crystal; symmetry; case; method; remark; result
Mo2Ru3; I4/mmm; constrained to the V2Ru3 lattice; r2SCAN-L; -; N(E) within ~0.2 eV of EF 1.179 states/eV per atom
V3WZr2; R-3m; -; vdW-DF2; -; N(E) within ~0.2 eV of EF 1.746 states/eV per atom
fcc Cu; -; +1.8% [001]/[110] shear strain; HSE06; -; "N(E) within ~0.2 eV of EF 0.229 states/eV per atom; mean magnitude of the group velocity on the Fermi surface 14.39 10⁵ m/s; elastic strain energy 0.109 meV atom⁻¹; shearing stress 0.501 GPa"
Cu2Sc3Zn; P4/mmm; -; r2SCAN; -; N(E) within ~0.2 eV of EF 0.628 states/eV per atom
SiTaZr; P4/nmm; -; HISS; doubtful; N(E) within ~0.2 eV of EF 0.286 states/eV per atom
Ca2Ni3Sn; R-3m; -; MS2; -; N(E) within ~0.2 eV of EF 0.571 states/eV per atom
MnPtRhZn; F-43m; -; r2SCAN; -; "N(E) within ~0.2 eV of EF 0.352 states/eV per atom; mean magnitude of the group velocity on the Fermi surface 5.456 10⁵ m/s; spin polarization P close to the Fermi level 15.69 %; maximum local spin moment 3.975 μ_B"
FeGeIrRh; F-43m; -; r2SCAN; -; "N(E) within ~0.2 eV of EF 1.179 states/eV per atom; mean magnitude of the group velocity on the Fermi surface 2.249 10⁵ m/s; spin polarization P close to the Fermi level -54.44 %; maximum local spin moment 3.250 μ_B"